Computed values

formula  symmetry  theory  remark  ΔHf [eV atom⁻¹]
CdZn3Si2O8  R-3m  PBEsol  -  -1.90
Ti3C2Ge MAX phase  -  r2SCAN+rVV10  -  -1.01
RuNiAl2  Cmmm  PBEsol  -  -0.71
MgHg6Se6Te  R3m  optB86b-vdW  doubtful: it includes the strain energy of another functional's geometry  -0.24
Rb2CaThTe4  P2/m  PBEsol  -  -1.31
CaAg2As2  P-3m1  MACE-MPA-0 (machine-learned potential)  doubtful: it relaxed to a cell whose proportions differ from the given one's by over 8%  -0.33
Co2NbSi3  P-4m2  PBEsol  -  -0.54
LiZnAs  R-3m  r2SCAN+rVV10  -  -0.43
Ag2AuIn  P4/mmm  LDA  -  -0.13
LaYS2  R3m  vdW-DF3-opt1  -  -2.25
CsRbAuSb  P2_1/m  SevenNet-0+D3(BJ) (machine-learned potential)  doubtful: it relaxed to a cell whose proportions differ from the given one's by over 8%  -0.50
Ba2CaB2Se4S2  P-1  LDA  doubtful: it includes the strain energy of another functional's geometry  -1.24
Hf2N2Se  P-3m1  AM05  doubtful: it includes the strain energy of another functional's geometry  -1.67
V2Ru5Ir  Amm2  PET-MAD-S 1.6 (machine-learned potential)  -  -0.25
PbLa2TiO6  P2_1/c  HSE06  -  -2.90
Si5Ge3  Cm  RPA@r2SCAN  -  0.01